Formula & System & Functional & Remark & Core-level Rh 3d5/2 binding energy (from the Fermi level, calibrated to one measured line) [eV] & Core-level Rh 3d5/2 binding-energy shift (relative to the substrate's own line) [eV] \\
\hline
pristine rhodium (111) substrate & surface Rh atom (bonded to 9 Rh, and to Cl of the adsorbate; level with the adsorbate-free surface's top heavy atom; one of 4 alike) beside the adsorbed product of the step SiCl4 → SiCl3* + Cl*, adsorbate coverage of 1.01 per nm² & PBEsol ΔSCF on r2SCAN+rVV10 geometries & its lab check passed, but had no case like this; the product may have lower forms & 306.88 & -0.33 \\